First-principles data

Calculations on NaTbSe₂ [R-3m] with r²SCAN+rVV10 yield a ΔE(VB1–VB2) of 0.00 eV.
Calculations on Cu₂Zn₃(AsO₄)₄ [P1] with r²SCAN yield a ΔE(VB1–VB2) of 0.07 eV.
Calculations on Rb₂Sn₂SeS₂ [C2/m] with r²SCAN+rVV10 yield a ΔE(VB1–VB2) of 0.71 eV.
With r²SCAN+rVV10, we obtain for RbAgBr₆ [P-1] a ΔE(VB1–VB2) of 0.41 eV.
With r²SCAN+rVV10, we obtain for SbBrO₂F₆ [P2/c] a ΔE(VB1–VB2) of 0.00 eV.
Calculations on Rb3AuO [P63/mmc] with r²SCAN+rVV10 yield a ΔE(VB1–VB2) of 0.26 eV.
With r²SCAN+rVV10, we obtain for C₆H₁₀Cl₂N₂O [P-1] a ΔE(VB1–VB2) of 0.00 eV.
With r²SCAN, we obtain for CuScSnSe3 [P21/m] a ΔE(VB1–VB2) of 0.06 eV.
With r²SCAN, we obtain for Sr2HfTiO6 [Fm-3m] a ΔE(VB1–VB2) of 0.00 eV.
Calculations on Ac2SnAt2 [R-3m] with r²SCAN+rVV10 yield a ΔE(VB1–VB2) of 0.00 eV.
With r²SCAN+rVV10, we obtain for Mg4ZnO4(OH)2 [P-3m1] a ΔE(VB1–VB2) of 0.00 eV.
With r²SCAN+rVV10, we obtain for Tl3Nd2PmSe6 [C2/m] a ΔE(VB1–VB2) of 1.03 eV.
Calculations on C₁₈H₁₆N₄O₂S [P1] with r²SCAN+rVV10 yield a ΔE(VB1–VB2) of 0.21 eV.
With r²SCAN, we obtain for AlNbO₄ [I4₁md] a ΔE(VB1–VB2) of 0.68 eV.
With r²SCAN, we obtain for Ag₄Bi₂O₅ [Pnna] a ΔE(VB1–VB2) of 0.00 eV.
Calculations on CdPt(PO₄)₂ [C2/m] with r²SCAN yield a ΔE(VB1–VB2) of 0.62 eV.
With r²SCAN+rVV10, we obtain for wurtzite InP [P63mc] a ΔE(VB1–VB2) of 0.00 eV.
Calculations on C₈H₁₀N₆O₂ [P2₁/c] with r²SCAN+rVV10 yield a ΔE(VB1–VB2) of 0.00 eV.
With r²SCAN, we obtain for LiBa2CuP2 [P-6m2] a ΔE(VB1–VB2) of 0.00 eV.
With r²SCAN+rVV10, we obtain for AgReO2F4 [P-421m] a ΔE(VB1–VB2) of 0.00 eV.
With r²SCAN+rVV10, we obtain for Fr₄TeSe [P4/mmm] a ΔE(VB1–VB2) of 0.00 eV.
With r²SCAN+rVV10, we obtain for C₄H₇O₃N [Pc] a ΔE(VB1–VB2) of 0.00 eV.
Calculations on C₃H₁₃Cl₂N₃OPt [P-1] with r²SCAN+rVV10 yield a ΔE(VB1–VB2) of 0.87 eV.
With r²SCAN, we obtain for Ba₅(BO₃)₃F [Pnma] a ΔE(VB1–VB2) of 0.00 eV.